First-principles data

- ZnO (P4₂/mmc, No. 131): GGA-PBEsol density 5.672 g/cm3, mean nearest-neighbour (NN) spacing 2.004 angstrom, a-axis length 2.982 angstrom, cell length c 5.357 angstrom, average nearest-neighbor distance at the 4-coordinate Zn site 2.004 angstrom; vs measured: ZnO (P63mc): density = 5.606 g/cm³ (bulk)
- GaSb: GGA-PBE density 5.319 g/cm3, mean nearest-neighbour (NN) spacing 2.688 angstrom, a-axis length 6.207 angstrom, average nearest-neighbor distance at the 4-coordinate Sb site 2.688 angstrom; vs measured: density = 5.6137 g/cm³ (single crystal, 298 K), a = 6.094 Å (cubic, 298 K)